With r2SCAN+rVV10, we obtain for a (001)-oriented ScPd<sub>2</sub>Au surface (space group Pmmn) a WF of 4.8 eV.
Calculations on SrAl<sub>2</sub>Te<sub>4</sub> (space group P4/nbm) with the study of doping limits (r2SCAN, against HSE06's band edges) yield an E<sub>C</sub> − E<sub>F</sub> at the n-type doping limit of 0.08 eV, a p-type doping limit above the VBM of 0.21 eV and a lower of the two doping limits, each measured into the gap from its band edge of 0.08 eV.
Calculations on Nb<sub>2</sub>RuB<sub>2</sub> (space group P4/mnc) with revTPSS yield a calculated density of 8.74 g/cc and an electronic density of states at the Fermi level N(E<sub>F</sub>) of 0.58 per eV per atom.
With r2SCAN meta-GGA, we obtain for LaAlSi2 (space group P-3m1) a calculated density of 4.24 g/cc, an energy above the lowest-energy combination of other phases of -5 meV per atom, an atomisation energy per atom of 4.78 eV/atom and an electronic density of states at the Fermi level N(E<sub>F</sub>) of 0.29 per eV per atom.
With r2SCAN+rVV10, we obtain for Y<sub>4</sub>Ga<sub>2</sub>N (space group I4/mmm) a calculated band gap of 0.0 eV.
With r2SCAN meta-GGA, we obtain for a single platinum impurity atom in Ti<sub>2</sub>CN (space group P4/mmm) an enthalpy of dissolution per Pt atom of 3.62 eV, an enthalpy of dissolution per Pt atom at saturation of 4.61 eV and a ΔV<sub>rel</sub>(Pt) of 16.8 Å3.
With the study of adsorption in HSE06 (starting from r2SCAN+rVV10's structures), we obtain for a (101)-oriented AlTaBr<sub>8</sub> surface (space group Cmcm) a CO adsorption energy (HSE06) of 0.01 eV.
With r2SCAN+D4, we obtain for TbBiTe<sub>3</sub> (space group R3m) a shear modulus G of 18 GPa and a Young's modulus of 44 GPa.
With r2SCAN meta-GGA, we obtain for a neutral carbon vacancy in Ta<sub>2</sub>Nb<sub>2</sub>C<sub>3</sub> (space group C2/m) a change in total supercell magnetisation on introducing a vacancy of 0.00 Bohr magnetons.
With r2SCAN meta-GGA, we obtain for the (331) surface of Sc2RuRh (space group Fm-3m) a WF of 3.8 eV.
With B3LYP, we obtain for HgZn15O16 (space group Cm) a net magnetic moment μ of 0.0 μB/atom.
Calculations on a (110)-oriented PtAg<sub>2</sub>S surface (space group Cmcm) (sites: 1) with RPA, on RPBE's structures yield an adsorption energy of COOH in the random phase approximation of 0.40 eV.